Computed values

Task: estimate the PBE result for BiSbO2Se2 (Cmmm).
Answer: calculated density 6.656 g/cc, mean nearest-neighbour distance 2.369 Å, lattice constant a 7.453 Å, lattice parameter b 10.81 Å, cell parameter along the c axis 3.224 Å and mean bond length between the Sb site and its 4 nearest neighbours 2.120 Å

Q: What does PBEsol give for delta′-dititanium nitride (ε_biax = -1% in the (100) plane)?
A: The calculated band gap is 0.00 eV.

Task: estimate the revTPSS result for TiZrN2 (P4/mmm).
Answer: electronic density of states near the Fermi level (within about 0.2 eV) 0.420 states/eV per atom and average electron speed at the Fermi level 7.222 10⁵ m/s

Task: estimate the SevenNet-l3i5 (machine-learned potential) result for Ti6BiSb (P-6m2).
Answer: compression modulus 114 GPa

Task: estimate the PBEsol result for LuMnCo (Imma) (remark: not the ground state).
Answer: total magnetic moment per atom 0.45 μ_B/atom

Q: What does PBE give for Sr2GaBiO6 (Fm-3m) (keeping the Sr2GaTaO6 lattice) (remark: doubtful: so small a gap may close between the k-points)?
A: The calculated band gap is 0.09 eV.

Task: estimate the PBE result for cubic perovskite BaFeO3 (+1% biaxial strain parallel to (001), zero out-of-plane strain).
Answer: calculated band gap 0.00 eV

Q: What does LDA give for Al8C3Sn3 (C2/m) (at 7.5 GPa)?
A: The electronic density of states near the Fermi level (within about 0.4 eV) is 0.255 states/eV per atom.

Q: What does PBE give for Sc2MnBiO6 (R3)?
A: The electronic density of states near the Fermi level (within about 0.2 eV) is 0.402 states/eV per atom, the spin polarization near E_F is 100 % and the largest local magnetic moment (spin contribution) is 3.358 μB.

Task: estimate the PET-OMat-S (machine-learned potential) result for SiGe (C2/m) (+1.5% biaxial strain parallel to (100), zero out-of-plane strain).
Answer: E_strain 5.493 meV per atom and mean biaxial stress (tension positive) 2.579 GPa

Q: What does GFN1-xTB (tight binding) give for HfTi6N7 (I4/mmm) (+2% biaxial strain in the (001) plane)?
A: The E_strain is 10.31 meV per atom and the mean biaxial stress (tension positive) is 7.637 GPa.

Q: What does PBE+D3(BJ) give for vanadium diselenide (P-3m1) (shear strain of +4.5% between the [11-20] and [1-100] directions)?
A: The electronic density of states near the Fermi level (within about 0.4 eV) is 0.634 states/eV per atom, the largest local magnetic moment (spin contribution) is 0.513 μB and the tangential stress is 2.543 GPa.